Computed values

crystal; symmetry; system; functional; remark; result
methylated amorphous SiO2 with 2.8 Si-CH3/nm² and 1.4 OH/nm² (model of SiOCH); -; "reaction O-[C3H9Si]* + SiH2I2 → O-SiH2I* + [C3H9Si]I at a full inhibitor layer of (dimethylamino)trimethylsilane (bound by SiMe3(NMe2) + H* → SiC3H9* + C2H7N; 0.7 per nm²), 1.45 nm² cell, gas at 10 Pa"; transition-state theory on HSE06-D3(BJ)//r2SCAN+rVV10; "not checked against measurements; one patch of a glass that a learned potential made; the slab may have a lower form; with estimated vibrations"; log10 of the rate constant of the reaction from the adsorbed state in s⁻¹ (400 °C) -5.9
gas-phase reaction cyclo[CH2CH2CH2CH2CH2] → cyclo[CH2CH2CH2CHCH] + H2; -; -; ωB97M-V//PBE0-D3(BJ); this method missed its lab check on main-group barriers; activation enthalpy at 298 K (one step) 483.7 kJ/mol
amorphous InGaZnO_x (In/Ga/Zn molar ratio 2/1/1); -; "H on metal at an O vacancy holding one H (charge -1; with two electrons trapped on metals)"; LAK on r2SCAN geometries; "such values missed their lab check, which had only other elements; a learned potential made the glass; most sites may ionize in a larger cell; some sites aren't minima in HSE06; some sites include a lasting rearrangement of the glass; most sites are probably less stable than at charge +1"; "size of the quadrupole coupling C_Q of ²H (mean over 17 sites) 0.061 MHz; size of the quadrupole coupling C_Q of ²H (lowest of 17 sites) 0.032 MHz; size of the quadrupole coupling C_Q of ²H (highest of 17 sites) 0.096 MHz; scatter (1σ) of the size of the quadrupole coupling C_Q of ²H (over 17 sites) 0.019 MHz; size of the quadrupole coupling C_Q of ²H (mean over the 4 sites where it's bonded to 1 In and 1 Ga) 0.066 MHz; size of the quadrupole coupling C_Q of ²H (mean over the 5 sites where it's bonded to 1 In and 1 Zn) 0.062 MHz"
B2H6 adsorbed on Ir(111)-(2×2)-O with 0.25 ML O in fcc hollows; -; coverage 0.98 per nm², reacted: split into B2H4 (on Ir and O) and 2 × H (on Ir), 2 B-H bonds opened; vdW-DF2; "not checked against measurements; other products may be lower"; reactive adsorption energy from the gas (negative if exothermic) -1.03 eV
amorphous InGaZnO_x (In/Ga/Zn molar ratio 5/1/3); -; "Ga atom (bonded to 4 O; 2.54 Å from the defect) at interstitial H (charge +1; as a hydroxyl; nearest metals Zn at 2.2 Å, Ga at 2.5 Å, In at 2.7 Å, In at 2.7 Å and In at 2.7 Å)"; HSE06 on r2SCAN geometries; "such values missed their lab check; a learned potential made the glass; the structure isn't a minimum in HSE06"; quadrupole coupling C_Q of ⁷¹Ga 23.4 MHz
rock salt AlN with Ca on 4.17% of the cation sites and Zr on 4.17% of the cation sites; -; stress-free, one quasi-random Al44Ca2Zr2N48 cell; PBEsol; the same calculation in r2SCAN+rVV10 missed its lab check; energy relative to the wurtzite phase 204.1 meV per formula unit
atomic Cl adsorbed on Al-terminated θ-CuAl2(001) precovered with 21.9 Cu per nm²; -; 1.46 nm² cell; optB88-vdW//rev-vdW-DF2; "the same calculation in rev-vdW-DF2 missed its lab check on clean surfaces; the surface itself rearranges; the layer rearranges into a lower form than its reference; the layer has a lower arrangement that the search missed; the layer is metastable"; "adsorption energy (negative if bound) -3.83 eV; change in adsorption energy from the clean surface (positive if weaker) 0.10 eV"
AbA BaB-stacked van der Waals heterostructure of monolayer MoSSe (Se-Mo-S, Se side down) on monolayer MoSe2; -; sites lettered from the bottom, anions in capitals, strained to a common lattice; rev-vdW-DF2 with spin-orbit coupling; not checked against measurements; "valence band maximum relative to the vacuum above (at Γ) -6.044 eV; share of the valence band maximum on layer 1 from the bottom 25 %; share of the valence band maximum on layer 2 from the bottom 75 %; conduction band minimum relative to the vacuum above (at 0.55 of the way from Γ to K) -4.897 eV; share of the conduction band minimum on layer 1 from the bottom 64 %; share of the conduction band minimum on layer 2 from the bottom 36 %"
SiMe3Cl adsorbed on amorphous HfO2 with 6.7 F per nm²; -; coverage 0.84 per nm², intact; ωB97M-V//r2SCAN+rVV10; "not checked against measurements; one small patch, and a learned potential made the glass; the surface is metastable, as it has a lower form"; adsorption energy (negative if bound) -1.03 eV
ceria (CeO2); Fm-3m; Cl on O's site, with the pure elements as reservoirs; rev-vdW-DF2 with HSE06 band edges; not checked against measurements; "formation energy with Fermi level in mid gap 2.56 eV; most stable charge with Fermi level in mid gap 1 e"
polar orthorhombic (Pca21) ZrO2 with Ca on 3.12% of the cation sites and compensating vacancies on 1.56% of the O sites; -; (111) film at -1% biaxial strain, one quasi-random Zr31CaO63 cell, single domain, axis 1 the long one and 3 along the polarization as counted from fluorite; PBEsol; not checked against measurements; piezoelectric constant d33,f of a clamped film (along its normal) -3.09 pm/V
an adlayer of C2H4 on Si-terminated MnP-type RhSi(011) (axes b < a < c); -; 1.58 nm² cell; rev-vdW-DF2; "the surface itself rearranges; at best metastable in rev-vdW-DF2; a forced packing, past saturation"; "work function (6.9 per nm²) 3.96 eV; mean Bader charge per adsorbate (6.9 per nm²) -0.64 e"
bare NiAl (110) substrate; -; "surface Ni atom (bonded to 6 Al and 4 Ni, and to Hf of the adsorbate; 0.1 Å below the adsorbate-free surface's top heavy atom) beside intact adsorbed Hf(NMe2)4, coverage 1.08 per nm²"; PBEsol ΔSCF on r2SCAN+rVV10 geometries; its lab check passed, but had no case like this; "core-level Ni 2p3/2 binding energy (from the Fermi level, calibrated to one measured line) 852.98 eV; core-level Ni 2p3/2 binding-energy shift (relative to the substrate's own line) 0.11 eV"
low-density amorphous InGaZnO4 (5.24 g/cm³); -; "In atom (with a share of the trapped electrons; neighbours O at 2.07, 2.13 and 2.21 Å; nearest metal In at 2.84 Å; 1.78 Å from the defect) at an O vacancy holding one H (charge -1; as H on metal; the missing O was bonded to 2 In and 1 Zn; nearest metals In at 1.6 Å, In at 1.8 Å, Zn at 2.2 Å, Zn at 2.6 Å and In at 3.4 Å)"; LAK on r2SCAN geometries; "such values missed their lab check, which had only other elements; a learned potential made the glass; metals trap two of the electrons, and in HSE06 such forms are almost never as stable as charge +1"; "quadrupole coupling C_Q of ¹¹⁵In 205 MHz; field-gradient asymmetry η 0.68"
gaseous Cu2(C7H12N3)2 in the saturated vapor over solid Cu2(C7H12N3)2 (C7H12N3 has SMILES C1CN=C2[N-]CCCN2C1); -; molecular crystal, space group P21/c, 2 formula units per primitive cell; rev-vdW-DF2; "this method missed its lab check on differences between like compounds; melting and decomposition are ignored; this method overstates metal-organics' vapor pressures, on average over tenfold; a very soft mode may overstate the entropy and pressure; this functional's sublimation energies depend on the pseudopotentials"; mole fraction (at the temperature where the vapor pressure is 1 Torr) 1
gas-phase ligand exchange Ti(N(CH3)2)4 + Al(CH3)3 → Ti(N(CH3)2)3(CH3) + Al(N(CH3)2)(CH3)2; -; -; PW6B95-D3(BJ)//ωB97X-D3(BJ); not checked against measurements; reaction enthalpy at 298 K 3.7 kJ/mol
4H-SiC; P63mc; Bi on Si's site, 4H polytype, hexagonal (h) Si site, charge +1, no free-carrier scattering, 1e20 defects/cm³, averaged over directions; PBEsol (partly with r2SCAN force constants) + T-matrix and Boltzmann transport; "the same calculation in r2SCAN missed its lab check on dopants that give free carriers; the defect's scattering is probably a little low; from a small supercell, whose images affect the defect strongly"; lattice thermal conductivity at 300 K (with only the defect's force-constant change) 310 W/(m K)
TiO2:Y (rutile, 2 Y_Ti + 1 V_O in 8 f.u.); -; lowest arrangement found, (110) film clamped to the lattice of RuO2, space group Cm, the ideal rutile cell's axes a ≤ b; PBEsol; "the same calculation in PBEsol on the r2SCAN+rVV10 structure missed its lab check; the rutile cell is partly reconstructed; for one orientation of the dopants"; "optical permittivity along a 5.18; optical permittivity along b 5.47; optical permittivity along c 5.83"
CNH adsorbate on Al-terminated γ-TiAl (110); -; -; rev-vdW-DF2; -; "shortest bond from adsorbate C to surface Ti 2.00 Å; shortest bond from adsorbate C to surface Al 2.06 Å; shortest bond from adsorbate N to surface Al 1.90 Å; shortest bond from adsorbate N to surface Ti 2.42 Å; C-N bond length within the adsorbate 1.37 Å; N-H bond length within the adsorbate 1.02 Å"
PtAl; P213; freestanding 1.03-nm-thick (110)-oriented thin film, 18 atomic layers, both faces Al-terminated and cut 0.65 Å above the next Al/Pt layer, 300 K, current along [1-10]; PBEsol + non-self-consistent spin-orbit coupling on rescaled r2SCAN geometries; not checked against measurements; "ballistic conductance per width (Fermi level shifted by -0.2 eV) 5.48 G₀/nm; ballistic conductance per width (Fermi level shifted by -0.1 eV) 5.19 G₀/nm; ballistic conductance per width (Fermi level shifted by +0.1 eV) 4.75 G₀/nm; ballistic conductance per width (Fermi level shifted by +0.2 eV) 4.77 G₀/nm"
single In atom on freestanding monolayer 1H-TaS2 with an O_S substitutional defect in the upper face; -; at the transition state for passing through; rev-vdW-DF2; -; deformation energy of the sheet 5.93 eV
clean Co(0001); -; C atom (bonded to 3 H and S) of intact adsorbed MeSH, coverage 1.19 per nm²; PBEsol ΔSCF on r2SCAN+rVV10 geometries; "not checked against measurements; at best metastable, as a reacted form is lower"; core-level C 1s binding-energy shift (relative to C bonded to 3 H and S in gaseous MeSH, after adding the adsorbate-free surface's work function) -1.53 eV
AlH(CH3)2Cl adsorbed on Al/Co-terminated CoAl(110); -; -; rev-vdW-DF2; "this method missed its lab check; some starts fell apart, so it may be short-lived"; formation energy (against Al(s), CH4(g), HCl(g) and H2(g)) -1.76 eV
clean Si(100)-p(2×2) with buckled dimers; -; "C atom (bonded to 2 H, N and C; one of 2 alike) of intact adsorbed HNEt2, coverage 0.85 per nm²"; r2SCAN ΔSCF on r2SCAN+rVV10 geometries; not checked against measurements; "core-level C 1s binding-energy shift (relative to C bonded to 2 H, N and C in gaseous HNEt2) 0.26 eV; initial-state part of the C 1s shift (relative to C bonded to 2 H, N and C in gaseous HNEt2) 2.19 eV; final-state (screening) part of the C 1s shift (relative to C bonded to 2 H, N and C in gaseous HNEt2) -1.93 eV"
gaseous Si(GeH3)Cl3; -; name: trichloro(germyl)silane; binary-encounter-Bethe (BEB) theory on Hartree-Fock orbitals with an ωB97M-V threshold; not checked against measurements; "electron-impact ionization rate coefficient (Maxwellian electrons, kT = 2 eV) 2.5e-16 m³/s; electron-impact ionization rate coefficient (Maxwellian electrons, kT = 3 eV) 2.5e-15 m³/s; electron-impact ionization rate coefficient (Maxwellian electrons, kT = 5 eV) 1.9e-14 m³/s; electron-impact ionization rate coefficient (Maxwellian electrons, kT = 10 eV) 1.1e-13 m³/s"
hydrogen interstitial (H_i) in amorphous In-Ga oxide with In:Ga = 3:1; -; mean over O sites bonded to 1 In + 2 Ga; r²SCAN; "a learned potential made the glass; not checked against measurements"; energy relative to the average O site (charge +1) -0.04 eV
CdTe (cadmium telluride); F-43m; 60° perfect dislocation, Burgers vector 1/2⟨110⟩, line along ⟨110⟩, glide plane (111), core structure: glide set, with a 5/7 ring and a single period, dipole array with cores 22 Å apart; dielectric-dependent r2SCAN hybrid on r2SCAN geometries; the same calculation in HSE06 missed its lab check; "highest filled level above the bulk valence band (over both cores, with a bulk gap of 1.82 eV) 0.82 eV; lowest empty level above the bulk valence band (over both cores, with a bulk gap of 1.82 eV) 1.69 eV"
TiAlN2; I41/amd; N-vacancy-assisted migration of N-site Ru, an ordered alloy; r²SCAN; -; "Bader charge of Ru (in the lowest state) -2.39 e; magnetic moment of Ru (in the lowest state) 0.0 μB; relaxation volume (in the lowest state) 17.0 Å³; shortest Ru-Al distance (in the lowest state) 2.16 Å; shortest Ru-Ti distance (in the lowest state) 2.20 Å; shortest Ru-N distance (in the lowest state) 2.32 Å"
gas-phase dissociation RuMeF3 → RuMeF2 + F; -; -; ωB97M-V//ωB97X-D3(BJ); "not checked against measurements; a ground state's spin is unsure"; bond dissociation energy at 0 K 3.24 eV
tetragonal rutile tin dioxide; -; diffusion of interstitial H, path: the lowest for long-range travel along one line, charge +1; r²SCAN; not checked against measurements; "migration barrier at a hydrostatic volume change of -1.5% 0.743 eV; migration barrier at a hydrostatic volume change of +1.5% 0.768 eV; migration barrier at -2% biaxial strain in the (001) plane 0.746 eV; migration barrier at +2% biaxial strain in the (001) plane 0.765 eV; migration barrier at -1% strain under uniaxial stress along [100] in the most favourable orientation 0.766 eV; migration barrier at +1% strain under uniaxial stress along [100] in the most favourable orientation 0.766 eV"
molecular O2 trapped interstitially in an amorphous In/Ga/Zn oxide, In:Ga:Zn = 1:3:2; -; charge 0, as a triplet O2 molecule, with O bonded to no metal, and O bonded to no metal; r²SCAN; a learned potential made the glass; "O-O bond length 1.220 Å; highest harmonic wavenumber of the defect's atoms, with the host held 1460 cm-1; mean Bader charge of that O -0.10 e"
3C-gallium phosphide; -; O_i, charge -2, no free-carrier scattering, 1e20 defects/cm³; HSE06 (partly with r2SCAN force constants) + T-matrix and Boltzmann transport; "the same calculation in r2SCAN missed its lab check on dopants that give free carriers; the defect's scattering is probably a little low"; "reduction of the lattice thermal conductivity at 300 K 64 %; added thermal resistivity at 300 K 15 m K/kW"